First-principles data

| Crystal | Space group | System | Functional | Result | experimental value |
|---|---|---|---|---|---|
| cadmium magnesium oxide Cd3Mg4O7 | No. 44 | -0.5% uniaxial strain along [010] | mBJ | hole conductivity effective mass (directional harmonic mean) 1.787 m0 | - |
| Li3Ag intermetallic | No. 225 | +2.4% biaxial strain in the (001) plane | MACE-MPA-0 (machine-learned potential) | volume per atom 17.3 Å^3/atom | - |
| SnSi3C4 | No. 156 | +1% biaxial strain in the (0001) plane | GFN1-xTB (tight binding) | volume per atom 11.9 Å^3/atom | - |
| FeB-type TiSi | Pnma | +1.2% biaxial strain in the (001) plane | DFT (PBE) | theoretical E_g 0.00 eV | unstrained TiSi (Pnma): band gap 0 eV (metallic, no gap) |
| BaSrHfTiO6 | No. 216 | -2.25% biaxial strain in the (001) plane, other dimensions held | GW (G0W0 from PBE) | theoretical E_g 4.17 eV | - |
| B2NAs | No. 160 | on the lattice of B2NP | DFT (PBE) | mean nearest-neighbour distance 1.670 Å; mean bond length between the As site and its 4 nearest neighbours 1.917 Å | - |
| B11 TiAg | No. 129 | +1.5% biaxial strain in the (001) plane | DFT (PBE) | ε_zz (z normal to the (001) plane) -1.680 % | - |
| Cu6SnSi | Pmm2 | - | AM05 | volume per atom 12.7 Å^3/atom | - |